| formula | space group | case | method | remark | result |
|---|---|---|---|---|---|
| cubic BN₃Zr₄ | Pm-3m | - | r2SCAN | - | E_form -1.67 eV per atom |
| (0001) hexagonal CCdFO₃Rb surface | P-6m2 | top layer RbF, then CdCO₃, from the bulk band edges | r2SCAN | - | CBM depth below vacuum 1.82 eV |
| Ba2Bi2O7 | Imma | K on Ba's site, site 4c at 0.25 0.25 0.25 | DD-RSH-CAM | - | ε(+/0) − E_v 1.13 eV; E_c − ε(+/0) 1.17 eV; ε(0/-) − E_v 1.40 eV; E_c − ε(0/-) 0.90 eV |
| quartz (silicon(IV) oxide) | P3₂21 | oxygen divacancy | PBE0 | v_O–v_O(+4) may not be converged | association energy for (V(O)-V(O))⁴⁺ formed from V(O)²⁺ + V(O)²⁺ (positive if bound) 0.59 eV |